Calculated properties

## lead selenide (PbSe₂) (P6₃mc)
vdW-DF-cx results
theoretical density: 7.76 g/cm^3
E_hull (compound itself excluded from the hull): 274 meV/atom
DOS at E_F: 0.56 per eV per atom

## sodium terbium selenide (NaTbSe₂) (I4₁/amd)
rev-vdW-DF2 results
theoretical density: 5.64 g/cm^3
E_hull (compound itself excluded from the hull): 32 meV/atom

## rhombohedral LaN₃W
r2SCAN results
theoretical density: 9.34 g/cm^3
E_hull (compound itself excluded from the hull): -93 meV/atom
energy of cohesion: 6.47 eV per atom

## HgGeS (P21/m)
r2SCAN results
theoretical density: 6.56 g/cm^3
E_hull (compound itself excluded from the hull): 79 meV/atom
energy of cohesion: 2.55 eV per atom

## Sr₄Mg₃Au intermetallic (P4/mmm)
r2SCAN results
theoretical density: 3.77 g/cm^3
E_hull (compound itself excluded from the hull): 73 meV/atom
energy of cohesion: 2.18 eV per atom
DOS at E_F: 0.80 per eV per atom

## HgCdSn2Sb4 (I-4)
r²SCAN+rVV10 results
theoretical density: 6.27 g/cm^3
E_hull (compound itself excluded from the hull): 23 meV/atom
energy of cohesion: 2.53 eV per atom
DOS at E_F: 0.00 per eV per atom

## YMgCo₂Ni₂ intermetallic (Imm2)
r²SCAN+rVV10 results
theoretical density: 6.81 g/cm^3
E_hull (compound itself excluded from the hull): 32 meV/atom
energy of cohesion: 4.50 eV per atom
DOS at E_F: 0.42 per eV per atom

## gallium aluminum phosphide (GaAl₂P₃) (Pmn2₁)
r2SCAN results
theoretical density: 2.93 g/cm^3
E_hull (compound itself excluded from the hull): 2 meV/atom
energy of cohesion: 4.03 eV per atom

## gold indium telluride (AuIn₅Te₈) (P4̄2m)
r²SCAN+rVV10 results
theoretical density: 6.12 g/cm^3
E_hull (compound itself excluded from the hull): 3 meV/atom
energy of cohesion: 3.00 eV per atom

## In7Sb25S48 (Cm), no spin
HSE06+D3 results
theoretical density: 4.57 g/cm^3

## Ru3Ir7 (C2/m)
r2SCAN results
theoretical density: 19.59 g/cm^3
E_hull (compound itself excluded from the hull): 2 meV/atom
energy of cohesion: 6.89 eV per atom
DOS at E_F: 0.83 per eV per atom

## barium iridium oxide (Ba₂Ir₃O₈) (C2/m)
r2SCAN results
theoretical density: 8.27 g/cm^3
E_hull (compound itself excluded from the hull): 42 meV/atom
energy of cohesion: 5.29 eV per atom

## calcium iron oxide (CaFe₂O₄) (Pnma)
r²SCAN+U+rVV10 results
theoretical density: 4.84 g/cm^3
E_hull (compound itself excluded from the hull): -18 meV/atom
measured: density = 4.81 g/cm³

## titanium rhenium boride (TiReB) (Cmcm)
r²SCAN+rVV10 results
theoretical density: 11.65 g/cm^3
E_hull (compound itself excluded from the hull): 4 meV/atom
energy of cohesion: 7.18 eV per atom
DOS at E_F: 0.28 per eV per atom

## titanium vanadium oxide (Ti₁₅VO₂₄) (P1)
r2SCAN results
theoretical density: 4.65 g/cm^3
E_hull (compound itself excluded from the hull): 2 meV/atom
energy of cohesion: 6.72 eV per atom

## La₆Ir₃Pd intermetallic (P2₁/m)
r2SCAN results
theoretical density: 8.55 g/cm^3
E_hull (compound itself excluded from the hull): 2 meV/atom
energy of cohesion: 5.65 eV per atom
DOS at E_F: 0.63 per eV per atom